{"formula": "wurtzite GaN with 16.7% Sb on the cation sublattice", "case": "σ = 0, monodomain, single SQS configuration, Ga40Sb8N48", "xc": "r²SCAN+rVV10", "remark": "this method missed its lab check; the gap is narrow, which makes responses unsure", "piezoelectric coefficient d33 [pm/V]": 0.8, "piezoelectric coefficient d31 [pm/V]": -0.3, "piezoelectric coefficient d15 [pm/V]": -3.8, "substrate-clamped piezoelectric response d33,f along c [pm/V]": 0.61}